| Compound | Theory | Remark | Result |
|---|---|---|---|
| SiBr2Cl2_ad → SiBrCl2_ad + Br_ad on TiSi2(021) (C49 phase, Si termination, axes b > c > a) | rev-vdW-DF2 | the saddle is mainly another motion than the bond's breaking | Si-Br distance in the transition state (breaking bond) 2.25 Å; magnitude of the transition state's imaginary frequency (rigid slab) 98 cm-1; net Bader charge on the adsorbate in the transition state -0.24 e; zero-point correction to the forward barrier -0.02 eV |
| the reaction SiBr* + H* → HBr* + Si* on Si-terminated TaSi2(10-12) | rev-vdW-DF2 | the surface itself rearranges; an earlier saddle may be higher | Si-Br distance in the transition state (breaking bond) 3.48 Å; Br-H distance in the transition state (forming bond) 1.65 Å; magnitude of the transition state's imaginary frequency (rigid slab) 138 cm-1; net Bader charge on the adsorbate in the transition state -0.46 e; zero-point correction to the forward barrier -0.10 eV |
| the reaction SiBr2CH3* → SiBrCH3* + Br* on Si-terminated TiSi(210) (axes b < c < a) | rev-vdW-DF2 | - | Si-Br distance in the transition state (breaking bond) 2.99 Å; magnitude of the transition state's imaginary frequency (rigid slab) 94 cm-1; net Bader charge on the adsorbate in the transition state -0.77 e; zero-point correction to the forward barrier -0.01 eV |
| the reaction SiBrCl3* → SiCl3* + Br* on Si-terminated Mo5Si3(110) | rev-vdW-DF2 | DFT didn't follow the whole path | Si-Br distance in the transition state (breaking bond) 2.67 Å; magnitude of the transition state's imaginary frequency (rigid slab) 52 cm-1; net Bader charge on the adsorbate in the transition state -0.37 e; zero-point correction to the forward barrier -0.03 eV |
| the reaction SiHBr* → SiH* + Br* on Si-terminated hexagonal MoSi2(10-11) | rev-vdW-DF2 | - | Si-Br distance in the transition state (breaking bond) 3.01 Å; magnitude of the transition state's imaginary frequency (rigid slab) 84 cm-1; net Bader charge on the adsorbate in the transition state -0.38 e; zero-point correction to the forward barrier -0.02 eV |
| splitting of chemisorbed SiH3Br into adsorbed SiH3 and a bromine adatom on Si-terminated Mo3Si(110) | rev-vdW-DF2 | it probably has a faster way to split | Si-Br distance in the transition state (breaking bond) 2.80 Å; magnitude of the transition state's imaginary frequency (rigid slab) 51 cm-1; net Bader charge on the adsorbate in the transition state -0.67 e; zero-point correction to the forward barrier -0.02 eV |
| SiBr3(ads) → SiBr2(ads) + Br(ads) on the W(110) surface | rev-vdW-DF2 | a reactant or product has no intact minimum; further bonds break past the saddle | Si-Br distance in the transition state (breaking bond) 2.50 Å; magnitude of the transition state's imaginary frequency (rigid slab) 23 cm-1; net Bader charge on the adsorbate in the transition state -0.56 e; zero-point correction to the forward barrier -0.01 eV |
| SiHBr2(ads) → SiHBr(ads) + Br(ads) on the Mo(111) surface | rev-vdW-DF2 | a reactant or product has no intact minimum; further bonds break past the saddle | Si-Br distance in the transition state (breaking bond) 2.89 Å; magnitude of the transition state's imaginary frequency (rigid slab) 102 cm-1; net Bader charge on the adsorbate in the transition state -0.79 e; zero-point correction to the forward barrier -0.02 eV |